1. UVB4 (space group Pbam): r²SCAN (remark: metallic, and in good metals electrons carry most of the heat) Pugh ratio (K/G) 1.06, compressional wave velocity 7.44 km/s, S-wave velocity V_S 4.81 km/s, mean sound velocity v_m 5.28 km/s, Debye temperature θ_D 728 K, minimal lattice thermal conductivity (k_min) 2.0 W/m-K
2. Hf2Zn3Ga (space group Fmmm): r²SCAN (remark: metallic, and in good metals electrons carry most of the heat) Pugh ratio (K/G) 1.46, compressional wave velocity 4.80 km/s, S-wave velocity V_S 2.87 km/s, mean sound velocity v_m 3.18 km/s, Debye temperature θ_D 372 K, minimal lattice thermal conductivity (k_min) 0.90 W/m-K
3. LaRh3As (space group I4mm): r²SCAN (remark: metallic, and in good metals electrons carry most of the heat) Pugh ratio (K/G) 3.27, compressional wave velocity 4.77 km/s, S-wave velocity V_S 2.22 km/s, mean sound velocity v_m 2.51 km/s, Debye temperature θ_D 283 K, minimal lattice thermal conductivity (k_min) 0.74 W/m-K
4. FeRh5Zn2 (space group I4/mmm): r²SCAN (remark: metallic, and in good metals electrons carry most of the heat) Pugh ratio (K/G) 2.30, compressional wave velocity 5.61 km/s, S-wave velocity V_S 2.95 km/s, mean sound velocity v_m 3.29 km/s, Debye temperature θ_D 413 K, minimal lattice thermal conductivity (k_min) 1.1 W/m-K
5. Pt2AuZn (space group R-3m): r²SCAN (remark: metallic, and in good metals electrons carry most of the heat) Pugh ratio (K/G) 4.14, compressional wave velocity 3.83 km/s, S-wave velocity V_S 1.64 km/s, mean sound velocity v_m 1.85 km/s, Debye temperature θ_D 221 K, minimal lattice thermal conductivity (k_min) 0.64 W/m-K
6. Cs2CuCl7 (space group I4/mmm): r2SCAN+rVV10 Pugh ratio (K/G) 2.04, compressional wave velocity 3.02 km/s, S-wave velocity V_S 1.64 km/s, mean sound velocity v_m 1.83 km/s, Debye temperature θ_D 179 K, minimal lattice thermal conductivity (k_min) 0.38 W/m-K
7. Sr3NiIrO6 (space group R-3c): r2SCAN+U Pugh ratio (K/G) 2.10, compressional wave velocity 5.37 km/s, S-wave velocity V_S 2.90 km/s, mean sound velocity v_m 3.24 km/s, Debye temperature θ_D 405 K, minimal lattice thermal conductivity (k_min) 1.1 W/m-K
8. Sc6NiP2 (space group P-62m): r²SCAN (remark: metallic, and in good metals electrons carry most of the heat) Pugh ratio (K/G) 1.67, compressional wave velocity 6.58 km/s, S-wave velocity V_S 3.79 km/s, mean sound velocity v_m 4.21 km/s, Debye temperature θ_D 471 K, minimal lattice thermal conductivity (k_min) 1.1 W/m-K